Computed values

At the r²SCAN+rVV10 level, the ligand transfer O* + BF3 → O-BF2* + F*, which hands F to a top Ga atom (originally bonded to 3 O) on Ga2O3(010) (β phase, bare surface) (surface area of 1.37 nm² per cell) (remark: the surface is metastable, as it has a lower form) shows a net Bader charge on the reacting Ga atom at the saddle point of 2.00 e, a net Bader charge on the reacting O atom at the saddle point of -1.52 e, a net Bader charge on the reacting B atom at the saddle point of 2.49 e and a net Bader charge on the reacting F atom at the saddle point of -0.74 e.
At the r²SCAN+rVV10 level, the etch step (*As)2(*AsH)GaBr → the surface without it + GaBr(g) (GaBr leaving; once the site has reacted with 1 HBr) on clean GaAs(110) (simulation cell of 1.35 nm²) (remark: a structure isn't fully relaxed; it's only for a move to another site; the saddle may be that of another motion; charges from the smooth valence density) shows a q_Bader(reacting Ga) at the TS of 0.70 e.
According to r²SCAN+rVV10, the reaction NH3(g) + CH3* → NH2* + CH4(g) (exchange with a surface group; the molecule's H atom bonds to the surface group's C atom, and the rest of the molecule stays on the surface) at a surface Ga atom on otherwise H-terminated GaN(0001) slab with its in-plane lattice constants strained by −1.5% (H coverage of 3/4 monolayer, adjacent Ga-H group, surface supercell of 1.02 nm²) has a q_Bader of the reacting Ga atom at the TS of 1.65 e, a q_Bader of the reacting C atom at the TS of -0.42 e, a q_Bader of the reacting N atom at the TS of -1.26 e and a q_Bader of the reacting H atom at the TS of 0.33 e.